## ZnPb4Se2Te3 in I-4m2
r2SCAN meta-GGA results
theoretical smallest direct gap: 0.761 eV

## Mg2Pb3S5 in R-3m, no. 166, -1% uniaxial deformation along [1-100]
DFT-LDA results
remark: doubtful: the gap is so narrow that the bands may be crossed or inverted
theoretical smallest direct gap: 0.629 eV

## CdHgZn2Te4 in R3m
HSE06 hybrid DFT results
theoretical smallest direct gap: 1.056 eV

## zinc-blende Sn0.5Ge0.5, +4.5% biaxial (001) strain at constant perpendicular cell length
HSE06 hybrid DFT results
remark: doubtful
theoretical smallest direct gap: 0.301 eV

## ordered Ga0.4Sc0.4Al0.2N in R3m, no. 160, at a pressure of 6 GPa
DD-r²SCANH results
theoretical smallest direct gap: 2.670 eV

## Rb6OTe2 in Fm-3m, no. 225
DFT (PBEsol) results
theoretical smallest direct gap: 1.388 eV

## Li2TlAlSe4 in I-4, -3% biaxial strain in the (001) plane
HSE06 hybrid DFT results
theoretical smallest direct gap: 2.299 eV

## 15R-SiC in R3m, no. 160, at a pressure of 20 GPa
DFT-LDA results
theoretical smallest direct gap: 3.232 eV
observed: SiC (cubic, F-43m) at ambient pressure: smallest direct gap = 6.0 eV (300 K)